First-principles data

Crystal & Symmetry & Method & Result \\
\hline
FH$_{2}$Li$_{3}$ & P-3m1 & DD-r²SCANH & calculated band gap E$_{g}$ 7.19 eV \\
In$_{2}$MgSe$_{4}$ & R-3m & r²SCAN+rVV10 & formation energy from the elements -0.92 eV atom⁻¹ \\
PbGeO3 & Pm-3m & a calculation of effective masses (r²SCAN on HSE06's structure, without spin-orbit coupling) & m$_{h}$* along the lightest direction 0.61 m_0; m$_{h}$* along the heaviest direction 0.61 m_0; energy separation between the highest and second-highest valence bands at the VBM k-point 1.50 eV; minimum energy separation to the next conduction band for states near the CBM 5.00 eV; minimum energy spacing between the highest and second-highest valence bands near the band edge 1.33 eV \\
HNb & I-4m2 & PBEsol & intrinsic resistivity at 300 K 9.5 uOhm cm \\